First-principles data

Task: estimate the DFT-r2SCAN result for a (100)-oriented film of CrRh8 (~8 Å thick ({110} of the parent cubic lattice)).
Answer: E_vac − EF 4.4 eV

Q: What does DFT-HSE06 give for a neutral Zr vacancy defect (Vac_Zr) in a sheet of ordered Zr0.75Ti0.25S2 (36-atom supercell)?
A: The ionization potential (IP) is 7.0 eV.

Q: What does DFT-HSE06 give for Al substituting for Hg in Mg2HgZnTe4 [P-4m2] (1 in 4)?
A: The theoretical max. energy gap near EF is 1.749 eV and the theoretical HOMO-LUMO gap is 0.000 eV.

Task: estimate the r2SCAN+SOC result for a S-for-As substitution (S_As) (site 1 of 2) in Ga4As3Bi [C2] (1 out of 18) (remark: doubtful: it includes the strain energy of another functional's geometry).
Answer: energy of substitution 0.3 eV

Q: What does DFT-PBEsol give for the (11-20) surface of RhCoPt2 [R-3m] (6.7 Å film)?
A: The DOS near EF (about ±0.2 eV) is 1.629 states/eV per atom, the spin polarization around the Fermi energy is -13.22 % and the maximum site-projected spin moment is 2.032 μB.

Q: What does DFT-HSE06 give for CaSc2O4 [Cmcm]?
A: The theoretical max. energy gap near EF is 4.516 eV and the theoretical HOMO-LUMO gap is 4.516 eV.

Task: estimate the DFT-r2SCAN result for NaBiHf2O6 [Imm2].
Answer: lattice parameter a 5.769 Å, b-axis lattice constant 7.958 Å and c lattice constant 5.746 Å

Q: What does DFT-HSE06 give for the (101) facet of ordered Ba2As0.5P0.5 [P4/mmm] (8.8 Å thick film)?
A: The electron affinity (EA) is 1.7 eV.

Q: What does vdW-DF2 give for the (100) facet of ordered RbCl0.8I0.2 [C2/m] (20.5 Å thick film)?
A: The electron affinity (EA) is 2.0 eV.

Task: estimate the DFT-HSE06 result for a S-for-N substitution (S_N) (site 3 of 6) in In7N6As [P1] (1 out of 12).
Answer: energy of substitution -0.9 eV

Task: estimate the rMS-RPBEl result for a neutral Si vacancy defect (Vac_Si) (site 3 of 5) in Si5C3 [P3m1] (supercell of 32 atoms, under silicon-rich conditions) (remark: doubtful: it includes the strain energy of another functional's geometry).
Answer: ΔEf -2.3 eV

Q: What does DFT-HSE06 give for Na2TiTeO6 [R3]?
A: The lattice parameter a is 5.213 Å and the c lattice constant is 15.85 Å.

Task: estimate the DFT-r2SCAN result for a (11-20) film of TlCdInBr6 (about 10 Å thick, with Cl for the outermost Br).
Answer: ionization potential (IP) 7.4 eV

Q: What does DFT-PBEsol give for a Ge-for-Al substitution (Ge_Al) in D03-ordered Fe3Al (1 out of 8)?
A: The energy of substitution is 0.0 eV.

Q: What does MACE-MPA-0 (machine-learned potential) give for Ti5WMn4 [P4/mmm] (remark: without LO-TO splitting)?
A: The highest Γ-point phonon frequency is 268 1/cm.

Q: What does DFT (LDA) give for a Te-for-Se substitution (Te_Se) (site 1 of 3) in ordered Cd0.25Hg0.75Se [Pmn21] (1 out of 16) (remark: doubtful: it includes the strain energy of another functional's geometry)?
A: The energy of substitution is 0.2 eV.

Task: estimate the DFT-PBEsol result for Y8C2BiSb3 [Amm2].
Answer: enthalpy of formation -0.8 eV atom⁻¹

Q: What does SOGGA11 give for Ba2CuAsO [P21/m]?
A: The enthalpy of formation is -1.3 eV atom⁻¹.

Q: What does rVV10 give for a two-dimensional crystal of ordered InTe0.25Se0.375S0.375 [Cm] (1 ML) (remark: doubtful)?
A: The electron affinity (EA) is 4.6 eV.

Q: What does DFT-PBEsol give for CuAu-ordered GaP0.5As0.5 (ε_biaxial = +1%, strain plane (001))?
A: The lattice parameter a is 3.962 Å and the c lattice constant is 5.495 Å.

Task: estimate the SevenNet-l3i5 (machine-learned potential) result for the (010) facet of Ti3Mo5 [C2/m] (6.7 Å thick film).
Answer: surface energy 2.1 J/m^2

Task: estimate the DFT-PBEsol result for the (100) facet of Rb2NaZrOF5 [I4mm] (12.3 Å thick film).
Answer: surface energy 0.3 J/m^2

Task: estimate the DFT-PBEsol result for Li6Ce2BiAs3 [Cm].
Answer: atomic volume 19 A^3/atom

Task: estimate the DFT-HSE06 result for In3GaScAlP6 [C2].
Answer: theoretical bandgap 2.3 eV